cubic Cs$_2$SnI$_6$ (Fm$\bar{3}$m, No. 225), under biaxial strain of +0.5% in the (110) plane; GGA-PBE; density 4.329 g/cm³; mean distance to the nearest neighbour 3.208 Å; shortest distance from I to its first shell of neighbours 2.911 Å; longest distance from I to its first shell of neighbours 2.913 Å; strain normal to the (110) plane -0.334 %
ZrVMoSi6 (P2, monoclinic); RPBE; density of states within about 0.2 eV of the Fermi level 0.365 states/eV per atom
rhombohedral PbSnSbBi (R3m, No. 160); GGA-PBE; lattice constant a 4.911 Å; lattice constant c 19.95 Å; density 7.850 g/cm³; mean distance to the nearest neighbour 3.209 Å; shortest distance from Bi to its first shell of neighbours 3.232 Å; longest distance from Bi to its first shell of neighbours 3.377 Å
ZnF2 (Fm-3m), at 2.5 GPa; GGA-PBEsol; enthalpy relative to the rutile structure 100.6 meV/atom